Calculated properties

| Compound | Space group | Method | Result |
|---|---|---|---|
| SrFePuO6 | P-31c, no. 163 | r²SCAN+U | size of the spin moment per iron atom with spin-orbit interaction included 3.96 μB; size of the spin moment per plutonium atom with spin-orbit interaction included 1.17 μB; net spin moment μS from a spin-orbit calculation 5.95 μB per formula unit |
| Cu2Si | P-62m | DFT (r2SCAN) | G 42.6 GPa; Young's modulus 117 GPa; transverse contraction ratio 0.37; crystal density 7.13 g/cc; incompressibility K 150 GPa; universal anisotropy index (5G_V/GR + KV/KR − 6) 1.7 |
| TiFeIr2 | P4/mmm, no. 123 | DFT (r2SCAN) | Bader volume averaged over Ti sites 8.5 Å3; Bader volume averaged over Fe sites 10.2 Å3; Bader volume averaged over Ir sites 18.6 Å3 |
| AgCd2WO6 | C2/m, no. 12 | DFT (r2SCAN) | volume 13.1 A^3/atom |